Simulation summary

crystal, space group, system, method, remark, hole effective mass (harmonic mean over directions) [mₑ]
Zn3TeO6, R3, -, PBEsol, doubtful, 1.870
PbCdSi2O7, C2, -, PBEsol, -, 1.554
In2SeS, P-6m2, -1.5% uniaxial strain along [11-20], GLLB-SC, -, 0.282
Ga3Se2S, Cm, -, PBEsol+D3(BJ), -, 0.251
tetragonal ZrO2, -, +2% uniaxial strain along [110], PBEsol, doubtful, 1.394
AlGaIn2As3P, Cm, "+2.4% biaxial strain in the (001) plane, other dimensions held", PBEsol, doubtful: the gap is so narrow that the bands may be inverted, 0.060
AlGa2In2N5, C222, -, PBE, doubtful, 0.275
Y6ScInN8, P2/m, "+1% biaxial strain in the (001) plane, other dimensions held", PBE+rVV10L, -, 0.425